Calculated properties

r2SCAN+rVV10 run on Cr2InAs3 (space group P1) finished: average volume per atom = 20.4 A^3/atom
r2SCAN+rVV10 run on InSe (space group I4/mcm) finished: average volume per atom = 27.6 A^3/atom